First-principles data

Formula	Space group	Method	C33 [GPa]	C44 [GPa]	Isotropically averaged Drude plasma energy [eV]	ω_p (basal plane) [eV]	Bare c-axis plasma frequency ω_p,c [eV]	Mean ρ_0 × λ over crystal directions [10⁻¹⁶ Ω m²]
SrCu2Al3	P6/mmm	DFT (PBEsol)	176.1	67.76	5.298	5.224	5.444	14.77